Calculated properties

Q: What does PET-OMat-S (machine-learned potential) give for CaAl2Si2-type As₂BaCd₂ in P3̄m1?
A: The volume is 28.5 Å³/atom.

Task: estimate the SOGGA result for Ca₃N₂ in P3̄m1 (under biaxial strain of +2.4% in the (101̄0) plane).
Answer: lowest optical phonon at the zone centre (negative if imaginary) 107.2 cm⁻¹